DFT results

Y2MnNi3Ge4 (C222) / DFT-PBEsol / ΔEf: -0.7 eV atom⁻¹
ordered Mg0.2Hg0.8Se0.4Te0.6 (I-4m2) / hybrid DFT (HSE06) / ΔEf: -0.4 eV atom⁻¹
ordered Mg0.2Zn0.8Se0.8Te0.2 (Cm) / DFT (LDA) / ΔEf: -0.7 eV atom⁻¹
Sc2IrAg (P4/mmm) / hybrid DFT (HSE06) / ΔEf: -0.7 eV atom⁻¹
MnAl2 (P4/mmm) / hybrid DFT (HSE06) (remark: doubtful) / ΔEf: 0.0 eV atom⁻¹
Pb3Ge2S2Se3 (R3m) / r2SCAN+rVV10 / ΔEf: -0.5 eV atom⁻¹
AuMgCuZn (F-43m) / WC / ΔEf: -0.2 eV atom⁻¹
CaScTaAu2 (I-4m2) / rSCAN / ΔEf: -0.2 eV atom⁻¹
SrInF6 (Fm-3m) / DFT (r2SCAN) / ΔEf: -2.8 eV atom⁻¹
HfTiNbCu (P4mm) / hybrid DFT (HSE06) / ΔEf: 0.0 eV atom⁻¹
Ti3WPt2 (P4/mmm) / DFT (r2SCAN) / ΔEf: -0.7 eV atom⁻¹
Li2CaI4 (C2/m) / DFT (r2SCAN) / ΔEf: -1.7 eV atom⁻¹
LaHS2 (P2_1/m) / PET-MAD-S 1.6 (machine-learned potential) / ΔEf: -1.7 eV atom⁻¹
Zr3VN4 (Pmm2) / DFT (r2SCAN) / ΔEf: -1.6 eV atom⁻¹
LaAlF6 (Fm-3m) / DFT (r2SCAN) / ΔEf: -4.1 eV atom⁻¹
ordered Ba1.5Sr0.5ZnAsSb (Pm) / DFT-PBEsol / ΔEf: -0.9 eV atom⁻¹